Calculated properties

With ωB97M-V//ωB97X-D3(BJ), we obtain for gaseous Ni(MeCp)(OH) (name: hydroxo(methylcyclopentadienyl)nickel) a GS spin multiplicity of 3.

With r2SCAN with semicore states, we obtain for a Ga atom (bonded to 5 O at 1.89 to 2.00 Å) in amorphous In-Ga-Zn oxide (In:Ga:Zn = 2:2:1) (defect-free, quenched sample 4) (remark: such values missed their lab check; a learned potential made the glass) a ⁷¹Ga quadrupole coupling constant (C_Q) of 23.5 MHz.

Calculations on the gas-phase dissociation Hf(SH)3⁻ (rearranged) → Hf(SH)2⁻ + SH with ωB97M-V//ωB97X-D3(BJ) (remark: not checked against measurements) yield a ΔE of dissociation at 0 K of 6.20 eV.

With transition-state theory on rev-vdW-DF2//r2SCAN+rVV10, we obtain for the reaction Hf(NMe2)4 → HfC8H24N4(H)* (in which the surface's O-H bond parts, with what it took from the surface in brackets; Hf(NMe2)4 = tetrakis(dimethylamido)hafnium) at a full inhibitor layer of butylphosphonic acid (bound by BuPO3H2 + OH* → PC4H10O3* + H2O; 3.3 per nm²) on amorphous HfO2 with 6.7 OH per nm² (1.19 nm² cell, gas at 10 Pa) (remark: not checked against measurements; an unconfirmed saddle; one patch of a glass that a learned potential made; with estimated vibrations) a log10[k(250 °C)/s⁻¹] for the adsorbed precursor state reacting of -3.3.

With r2SCAN+rVV10//rev-vdW-DF2, we obtain for an adlayer of EtCp on Ni(111) (1.32 nm² cell) (remark: not checked against measurements; a forced packing, past saturation; its magnetic state may differ from rev-vdW-DF2's) a mean reaction energy per adsorbate for forming the adlayer from CH4(g) and H2(g), at 3.8 nm⁻² of 6.91 eV.

With rev-vdW-DF2, we obtain for the reaction NH3* → NH2* + H* on Ru(10-15) precovered with 8.9 O per nm² (1.35 nm² cell) (remark: this method missed its lab check on clean surfaces' barriers; the barrier may be too high, as the path starts above the reactants' lowest state; the layer rearranges into a higher form than its reference, and a lower one may exist; the search may have missed a lower arrangement of the layer; any barrier to entering the layer is left out) a TS energy vs. gas-phase reactant of 0.13 eV.

With HSE06 on r2SCAN geometries, we obtain for an O atom (bonded to 2 Ga and 1 Zn; 3.19 Å from the defect) at an O vacancy (charge 0; the missing O was bonded to 1 In, 1 Ga and 2 Zn; nearest metals Zn at 1.6 Å, Zn at 1.7 Å, In at 2.1 Å, Ga at 2.9 Å and Ga at 3.7 Å) in amorphous multicomponent oxide with In, Ga and Zn cations in a mole ratio of 1:1:2 (remark: such values missed their lab check; a learned potential made the glass; includes a lasting rearrangement of the glass) a nuclear quadrupole coupling constant C_Q of ¹⁷O of 6.04 MHz.

Calculations on splitting of chemisorbed CHNH2 into adsorbed CHNH and a hydrogen adatom on Al-terminated Al3Ta(110) with harmonic transition-state theory on optB88-vdW//rev-vdW-DF2 (remark: the same calculation in rev-vdW-DF2 missed its lab check on barriers) yield a base-10 logarithm of the forward reaction rate constant in s⁻¹ at 200 °C of 0.5, a base-10 logarithm of the forward reaction rate constant in s⁻¹ at 300 °C of 2.7, a base-10 logarithm of the forward reaction rate constant in s⁻¹ at 400 °C of 4.3 and a log10 of the site-normalized backward rate constant in s⁻¹ at unit coverages, 300 °C of 1.8.

Calculations on an O atom (bonded to 1 In, 1 Ga and 1 Zn; 3.49 Å from the defect) at an O vacancy (charge +2; the missing O was bonded to 1 In, 1 Ga and 1 Zn; nearest metals Zn at 1.9 Å, In at 2.2 Å, Ga at 2.5 Å, Ga at 3.2 Å and Ga at 3.3 Å) in low-density a-InGaZnO4 (ρ = 4.75 g/cm³) with LAK on r2SCAN geometries (remark: such values missed their lab check; a learned potential made the glass) yield a nuclear quadrupole coupling constant C_Q of ¹⁷O of 4.16 MHz.

With RPBE on r2SCAN geometries, we obtain for a PKA on the N sublattice of Si3N4 (β phase of Si3N4, site on a 3-fold axis coordinated by 3 Si, 182 atoms, T = 0 K, one 32.6 eV recoil event directed about 3° from [11-20] and at 22° to a bond vector from the site, aimed 0.2 Å wide of the N atom 4.8 Å ahead) (remark: not checked against measurements) a stored defect energy after relaxation of 8.87 eV.

Calculations on gaseous BMe(NEtMe)⁻ (singlet, anion of: (ethylmethylamido)(methyl)boron) with ωB97X-D3(BJ) (remark: more diffuse functions might bind the anion more; the ion is at best metastable) yield a Hirshfeld atomic charge of B of -0.39 e, a charge on the methyl ligand from Hirshfeld population analysis of -0.28 e and a Hirshfeld charge of the ethylmethylamido group of -0.32 e.

With ωB97X-D3(BJ), we obtain for gaseous SnF3I⁻ (doublet, anion of: trifluoroiodotin) a largest F–Sn–I bond angle of 153 degrees.

With rev-vdW-DF2, we obtain for CH3CH2CH3(ads) → CH3CHCH3(ads) + H(ads) on Si-terminated C54-phase TiSi2(111) (remark: not checked against measurements) an energy of reaction with all species adsorbed separately of 0.11 eV.

Calculations on the gas-phase bond fission of LaOBr yielding LaO + Br with PBE0-D3(BJ)//ωB97X-D3(BJ) (remark: not checked against measurements) yield a BDE at 0 K of 4.30 eV.

With HSE06 hybrid DFT, we obtain for H_O in wurtzite BeO (relaxed off-site H, interstitial–vacancy-like configuration, defect charge -1) a hydrogen–beryllium separation for the 5th closest Be in the combined coordination environment of H and its unrelaxed site of 2.92 Å and a H–Be stretching force constant for the 5th nearest Be among the neighbors of H and of its initial site of 0.0 eV/Å².

With rev-vdW-DF2, we obtain for a single Pt adatom on clean MgO(100) (no chemical reaction with the support) (remark: the same calculation in r2SCAN+rVV10 missed its lab check; the program warned about an electronic state) an E_bind vs. free atom (> 0 if bound) of 2.65 eV.

With RPA+rSE@PBEsol//r2SCAN+rVV10, we obtain for HfCl4 adsorbed on α-quartz SiO2(10-10) with 7.6 vicinal silanols per nm² (coverage 0.76 per nm², intact) (remark: not checked against measurements) an E_ad (negative values indicate attraction to the surface) of -0.98 eV.

With r2SCAN meta-GGA, we obtain for TaN in P-6m2 (WC-type structure, in compression along [2-1-10], other stresses relaxed) a relative volume change at 12% compressive strain of -7.6 %, a relative volume change at 14% compressive strain of -9.0 %, a relative volume change at 16% compressive strain of -10.2 %, a relative volume change at 18% compressive strain of -11.6 % and a relative volume change at 20% compressive strain of -12.8 %.

Calculations on an ordered monolayer of the thiol C11H24S (R-SH → RS* + ½ H2, R = undecyl) on bare (100)-oriented copper surface (5.26 × 10¹⁴ molecules/cm², 2 per cell) with r2SCAN+rVV10 on rev-vdW-DF2 geometries (remark: not checked against measurements) yield a substrate workfunction (WF) before SAM deposition of 4.66 eV.

With RPBE//rev-vdW-DF2, we obtain for the reaction Al(CH3CH(CH2)CH3)3Cl* + Ti(N(CH3)2)2Cl* → Ti(CH3CH(CH2)CH3)(N(CH3)2)2Cl* + Al(CH3CH(CH2)CH3)2Cl* on Al-terminated Al3Ti(110) (remark: this method puts whole depositions too far uphill) an energy of reaction with all species adsorbed separately of 0.72 eV.

Calculations on aqueous-phase scission of the silicon–oxygen bond in Si(OH)2F-OSiH3 (a molecular model for SiO2) by the H2PO4⁻ ion (3 additional explicit water molecules, 1 M etchant, associative mechanism) with ωB97M-V/C-PCM//B3LYP-D4 (remark: this method missed its lab check; the change with temperature is unreliable) yield a base-10 logarithm of the per-bond Eyring rate in s⁻¹ at 80 °C and an etchant concentration of 1 mol L⁻¹ of 5.2 and a base-10 logarithm of the per-bond Eyring rate in s⁻¹ at 160 °C and an etchant concentration of 1 mol L⁻¹ of 4.8.

With ωB97X-D3(BJ), we obtain for gaseous Fe(CO) (name: carbonyliron) (remark: a ground state's spin is unsure; the neutral has a lower form) a Hirshfeld atomic charge of Fe of 0.07 e, a charge on the carbonyl ligand from Hirshfeld population analysis of -0.07 e, a spin population (Hirshfeld) of the iron atom of 4.14 and an integrated spin density on the CO ligand (Hirshfeld partitioning) of -0.14.

With LAK on r2SCAN geometries, we obtain for bulk SnO2 (P42/mnm) in which Cl substitutes for 2.08 mol% of the O (dopant density 1.1×10²¹ cm⁻³) (periodic impurities in the neutral charge state, lattice vectors from r2SCAN before doping, defect point group C_2v, SOC off) (remark: not checked against measurements; another form is close in energy, and other methods may prefer it) an electron–dopant scattering potential (rms matrix element × cell volume) for states 0.65 Å⁻¹ apart and 1.50 eV from the band edge of 48 eV Å³.

Calculations on a Zn atom (bonded to 4 O; 3.79 Å from the defect) at interstitial H (charge -1; as a hydroxyl; nearest metals In at 2.6 Å, In at 2.7 Å, In at 2.7 Å, Zn at 2.8 Å and Ga at 2.9 Å) in amorphous multicomponent oxide with In, Ga and Zn cations in a mole ratio of 5:1:6 with r2SCAN meta-GGA (remark: such values missed their lab check; a learned potential made the glass; metals trap two of the electrons, and in HSE06 such forms are almost never as stable as charge +1; includes a lasting rearrangement of the glass; the sign means little, as η is near 1) yield a C_Q(⁶⁷Zn) of -14.6 MHz and an EFG asymmetry parameter η of 0.99.